Simulation summary

An ordered monolayer of the phosphonic acid C11H23O3P (R-PO(OH)2 → RPO3H* + ½ H2, R = undec-10-enyl) on unmodified tungsten (110) (4.72 molecules per nm², 1 per cell) was studied in r2SCAN+rVV10 on rev-vdW-DF2 geometries (remark: not checked against measurements), where its reaction energy per molecule (from the uncoated surface and the gas, negative if favourable) equals -3.95 eV and its work function of the uncoated surface equals 5.02 eV.

Within optB88-vdW on rev-vdW-DF2 geometries, an ordered monolayer of the aminosilane C15H35NOSi (O-H* + R-SiMe2(NMe2) → O-SiMe2R* + HNMe2, R = 11-hydroxyundecyl) on hydroxylated α-Al₂O₃(0001) surface with 15.3 bridging OH groups per nm² (3.41 molecules per nm², 2 per cell) (remark: not checked against measurements) is found to have a reaction energy per molecule (from the uncoated surface and the gas, negative if favourable) of -0.72 eV.

Within r2SCAN+rVV10 on rev-vdW-DF2 geometries, an ordered monolayer of the thiol C12H26S (R-SH → RS* + ½ H2, R = dodecyl) on clean (110) facet of NiAl (3.46 molecules per nm², 2 per cell) (remark: not checked against measurements) is found to have a reaction energy per molecule (from the uncoated surface and the gas, negative if favourable) of -2.23 eV and a work function of the uncoated surface of 4.87 eV.

Within BEEF-vdW on rev-vdW-DF2 geometries, an ordered monolayer of the alkyne C12H5F17 (R-C≡CH → RCC* + ½ H2, R = 1H,1H,2H,2H-perfluorodecyl) on unmodified silver (111) (3.47 molecules per nm², 1 per cell) (remark: not checked against measurements) is found to have a reaction energy per molecule (from the uncoated surface and the gas, negative if favourable) of -0.58 eV and a work function of the uncoated surface of 4.63 eV.

Within optB88-vdW on rev-vdW-DF2 geometries, an ordered monolayer of the amine C8H19N (R-NH2 → RNH2*, R = octyl) on bare AlN(10-10) (2.59 molecules per nm², 2 per cell) (remark: not checked against measurements; protons moved, so the layer isn't quite the equation's product) is found to have a reaction energy per molecule (from the uncoated surface and the gas, negative if favourable) of -3.39 eV.

Within optB88-vdW on rev-vdW-DF2 geometries, an ordered monolayer of the alcohol C10H5F17O (R-OH → RO* + ½ H2, R = 1H,1H,2H,2H-perfluorodecyl) on unmodified platinum (111) (2.5 molecules per nm², 1 per cell) (remark: not checked against measurements) is found to have a reaction energy per molecule (from the uncoated surface and the gas, negative if favourable) of -0.71 eV.

Within rev-vdW-DF2, an ordered monolayer of the carboxylic acid C5H10O2 (R-COOH → RCOO* + H*, R = butyl, H* on a surface anion) on bare MgO(100) (3.25 molecules per nm², 2 per cell) (remark: not checked against measurements) is found to have a reaction energy per molecule (from the uncoated surface and the gas, negative if favourable) of -1.68 eV and a reaction energy per area (from the uncoated surface and the gas, negative if favourable) of -5.4 eV/nm².

An ordered monolayer of the phosphonic acid C8H19O3P (R-PO(OH)2 → RPO3H* + ½ H2, R = octyl) on unmodified copper (110) (3.72 molecules per nm², 1 per cell) was studied in rev-vdW-DF2 (remark: not checked against measurements; a thicker slab binds a little more weakly), where its reaction energy per molecule (from the uncoated surface and the gas, negative if favourable) equals -2.52 eV and its reaction energy per area (from the uncoated surface and the gas, negative if favourable) equals -9.4 eV/nm².

An ordered monolayer of the phosphonic acid C11H25O3P (R-PO(OH)2 → RPO3H* + ½ H2, R = undecyl) on unmodified nickel (111) (3.21 molecules per nm², 1 per cell) was studied in BEEF-vdW on rev-vdW-DF2 geometries (remark: not checked against measurements), where its reaction energy per molecule (from the uncoated surface and the gas, negative if favourable) equals -1.68 eV and its work function of the uncoated surface equals 5.28 eV.

An ordered monolayer of the carboxylic acid C5H10O2 (R-COOH → RCOO* + ½ H2, R = butyl) on bare θ-TaN(0001), ending in Ta (5.38 molecules per nm², 2 per cell) was studied in BEEF-vdW on rev-vdW-DF2 geometries (remark: not checked against measurements; the uncoated surface has a lower, rebuilt form; a carboxylate has bent over, and binds through its carbon too), where its reaction energy per molecule (from the uncoated surface and the gas, negative if favourable) equals -2.44 eV.

Within optB88-vdW on rev-vdW-DF2 geometries, an ordered monolayer of the thiol C18H38S (R-SH → RS* + ½ H2, R = octadecyl) on clean (100) facet of ZrN (3.82 molecules per nm², 2 per cell) (remark: not checked against measurements) is found to have a reaction energy per molecule (from the uncoated surface and the gas, negative if favourable) of -4.14 eV.

Within BEEF-vdW on rev-vdW-DF2 geometries, an ordered monolayer of the phosphonic acid C10H6F17O3P (R-PO(OH)2 → RPO3H* + ½ H2, R = 1H,1H,2H,2H-perfluorodecyl) on unmodified palladium (111) (3.81 molecules per nm², 1 per cell) (remark: not checked against measurements; r2SCAN+rVV10's magnetism here may be an artefact) is found to have a reaction energy per molecule (from the uncoated surface and the gas, negative if favourable) of -1.15 eV and a work function of the uncoated surface of 5.46 eV.

An ordered monolayer of the thiol C11H22S (R-SH → RS* + ½ H2, R = undec-10-enyl) on unmodified iridium (111) (3.93 molecules per nm², 1 per cell) was studied in r2SCAN+rVV10 on rev-vdW-DF2 geometries (remark: not checked against measurements; a thicker slab probably binds a little more strongly), where its reaction energy per molecule (from the uncoated surface and the gas, negative if favourable) equals -2.78 eV.

An ordered monolayer of the carboxylic acid C13H26O2 (R-COOH → RCOO* + H*, R = dodecyl, H* on a surface anion) on bare hexagonal La2O3(0001) (2.99 molecules per nm², 2 per cell) was studied in optB88-vdW on rev-vdW-DF2 geometries (remark: not checked against measurements; includes a rearrangement of the surface), where its reaction energy per molecule (from the uncoated surface and the gas, negative if favourable) equals -3.25 eV.

An ordered monolayer of the thiol C6H5F9S (R-SH → RS* + H*, R = 1H,1H,2H,2H-perfluorohexyl, H* on a surface anion) on adsorbate-free rutile-type TiO₂(110) (3.49 molecules per nm², 2 per cell) was studied in BEEF-vdW on rev-vdW-DF2 geometries (remark: not checked against measurements; sensitive to the slab's thickness; protons moved, so the layer isn't quite the equation's product), where its reaction energy per molecule (from the uncoated surface and the gas, negative if favourable) equals -1.00 eV.

An ordered monolayer of the carboxylic acid C11H5F17O2 (R-COOH → RCOO* + ½ H2, R = 1H,1H,2H,2H-perfluorodecyl) on bare WC(0001), ending in W (2.28 molecules per nm², 1 per cell) was studied in rev-vdW-DF2 (remark: not checked against measurements; a carboxylate has bent over, and binds through its carbon too), where its reaction energy per molecule (from the uncoated surface and the gas, negative if favourable) equals -2.36 eV and its reaction energy per area (from the uncoated surface and the gas, negative if favourable) equals -5.4 eV/nm².